First-principles data

When tetragonal LiCuInAlTe4 (space group I-4) ([110] axis strained uniaxially by +1%) is calculated with DFT (PBEsol) (remark: doubtful), the ε∞ (isotropic average) is 9.127 and the mean long-wavelength refractive index is 3.021.
When trigonal ordered Sn0.25Si0.25Ge0.5 (space group P3m1) is calculated with AM05 (remark: doubtful: it includes the strain energy of another functional's geometry), the ΔEf is 0.08 eV per atom.
We ran hybrid DFT (HSE06) on tetragonal Y2Ag (space group I4/mcm) and found that its ΔEf is -0.15 eV per atom.
When orthorhombic ordered In0.2Ga0.4Al0.4P (space group Imm2) is calculated with PET-MAD-S 1.6 (machine-learned potential), the bulk elastic modulus is 76 GPa.